compound  space group  case  theory  remark  result
interstitial Zn in amorphous SiO$_{2}$  -  most stable site in each amorphous cell, cell-averaged  DFT (r2SCAN)  not checked against measurements; a learned potential made the glass  (2+/+) level relative to the valence band maximum 2.43 eV; (+/0) level relative to the valence band maximum 2.44 eV
Al7 B1 N8  Cm  Al-site C (CAl), ordered alloy, Wyckoff position 4b, coordinated by 4 N at an average distance of 1.90 Å  G0W0 from r²SCAN + r²SCAN relaxation energies  the host's gap may be too narrow; not converged with the cell's size; not checked against measurements  (+/-) level relative to the valence band maximum 3.74 eV
O_i in a-In-Ga-Zn-O (In:Ga:Zn = 2:1:2)  -  at a site where it rests at charge 0 as a peroxide ion, with O bonded to Ga at 2.12 Å, In at 2.23 Å, and O bonded to Ga at 1.94 Å, Zn at 1.97 Å  DFT (r2SCAN)  a learned potential made the glass; not checked against measurements, and a related check on crystals missed; one site in one model  (0/2-) level relative to the valence band maximum 0.69 eV
t-ZrO$_{2}$  -  Zr-site Sc (ScZr)  r²SCAN with HSE06 band edges  less sure for a partly filled d or f shell; the host's gap may be too narrow; this method missed its lab check  (+/-) level relative to the valence band maximum 1.38 eV; (+/-) level's depth below the conduction band minimum 4.33 eV